Simulation summary

HSE06 gives SeZr2 (P4/nmm) an electronic density of states near the Fermi level (within about 0.2 eV) of 0.355 states/eV per atom. PBEsol predicts that Al2BGa4Sb7 (R3m) has a single-crystal elastic constant C33 of 117.6 GPa, a single-crystal elastic constant C44 of 28.80 GPa, a Poisson's ratio (Voigt–Reuss–Hill average) of 0.261, an empirical Vickers hardness estimate of 4.813 GPa, a longitudinal acoustic velocity (polycrystalline average) of 4.346 km/s and a polycrystalline transverse sound velocity of 2.471 km/s.